Computed values

formula, space group, system, theory, remark, result
α-Al2O3, R-3c, "Y on Al's site next to Y on Al's site, charge +2, spin 1, about C1 symmetry, nucleus: O with 2 Al at 1.86 to 1.95 Å and 2 Y at 2.13 to 2.25 Å, 6.0 Å from the atom with the most spin", PBEsol on HSE06 geometries, -, ¹⁷O Fermi contact term -18.7 MHz; anisotropic ¹⁷O hyperfine coupling constant b (A∥ = a + 2b) -21.0 MHz; oxygen-17 quadrupole coupling constant (QCC) -3.72 MHz; spin density integrated over the atom's Voronoi cell 0.265 electrons
bare Cu(110), -, "reaction CoCp(CO)2 → Co(C5H5)(CO)* + CO* (dissociative adsorption), 1.08 nm² cell", rev-vdW-DF2//r2SCAN+rVV10, r2SCAN+rVV10 missed its lab check on barriers; a higher saddle may lie on the way; a structure isn't fully relaxed, energy of the transition state above the separated reactants -1.09 eV; energy barrier of the reverse step 0.48 eV